First-principles data

| Formula | Symmetry | Case | Method | Remark | Result |
|---|---|---|---|---|---|
| Sr$_{2}$AuCu | P2$_{1}$/m, monoclinic | - | DFT (PBEsol) | - | cell volume per atom 27.7 Å³/atom |
| ordered HgS$_{0.6}$Se$_{0.4}$ | C2, monoclinic | - | r2SCAN meta-GGA | - | ΔE$_{f}$ -0.24 eV/atom |
| Ti$_{5}$Ge$_{3}$ | P6$_{3}$/mcm, hexagonal | Cu substitutional on Ge, sublattice concentration 1/12 | r²SCAN+rVV10 | - | substitution energy 2.06 eV |
| Pb$_{3}$Sn$_{3}$S$_{2}$Se$_{4}$(10$\bar{1}$0) surface | P$\bar{3}$m1, trigonal | 3.6 Å thick film | vdW-DF3-opt1 | - | ionization energy 4.76 eV |
| CeRu2P2 | I4/mmm | - | DFT (PBEsol) | - | cell volume per atom 15.6 Å³/atom |
| CaY$_{2}$O$_{2}$(101) surface | I4/mmm, tetragonal | 11.3 Å thick film | DFT (PBEsol) | - | work function 2.60 eV |
| Sc$_{6}$As$_{3}$PS$_{2}$ | C2/m, monoclinic | neutral native Sc interstitial, 36-atom simulation cell, with respect to the elemental phases | r2SCAN meta-GGA | - | energy of formation 4.58 eV |
| CrGe$_{2}$(001) surface | Pnma, orthorhombic | 4.1 Å thick film | DFT (PBEsol) | - | net magnetic moment μ 1.02 μ_B/atom |
| Cs$_{2}$PdF$_{4}$ | P4/mmm, tetragonal | Ba substitutional on Cs, sublattice concentration 1/8 | DFT-LDA | - | calculated largest spacing between adjacent energy levels near the Fermi level 1.398 eV; calculated HOMO-LUMO gap 0.000 eV |
| Ag$_{3}$Cl$_{5}$ | C2/m, monoclinic | - | DFT (PBEsol) | - | ΔE$_{f}$ -0.44 eV/atom |
| AgCuCdSnSe4 | C2 | - | r2SCAN meta-GGA | - | cell volume per atom 26.2 Å³/atom |
| PdPtAg$_{2}$O$_{4}$ | P2/m, monoclinic | - | WC | doubtful: it includes the strain energy of another functional's geometry | mixing enthalpy with respect to P2/m PdAgO$_{2}$ and P2/m PtAgO$_{2}$ 13.81 meV atom⁻¹ |